Task: estimate the rev-vdW-DF2 result for the reaction Ni(PF3)* → Ni* + PF3* on Ni-terminated δ-Ni2Si(100) (axes b < a < c) precovered with 15.3 Si per nm² (1.05 nm² cell).
Answer: Ni-P distance in the transition state (breaking bond) 2.75 Å, magnitude of the transition state's imaginary frequency (rigid slab) 96 cm-1, net Bader charge on the adsorbate in the transition state -0.29 e and zero-point correction to the forward barrier -0.05 eV